Computed values

[r2SCAN+rVV10] clean Si(001)-2×1, reaction GeH3SiH3(g) → GeH2SiH3* + H* (dissociative adsorption) at the two atoms of one dimer (bare Si and bare Si), 2.36 nm² cell: length of the new Ge-Si bond in the product = 2.38 Å, length of the new H-Si bond in the product = 1.49 Å
[r2SCAN+rVV10] strained Si₀.₅Ge₀.₅(001)-(2×1):H, lattice-matched in plane to Si (strain −2.0%), reaction GeH4(g) + H* → GeH3* + H2(g) (exchange with a surface group; the molecule's Ge atom gives one of its own H atoms to the leaving group, and takes the surface's) at a surface Si atom, 2.36 nm² supercell (remark: one random arrangement of the alloy): length of the new Ge-Si bond in the product = 2.37 Å, length of the new Ge-H bond in the product = 1.53 Å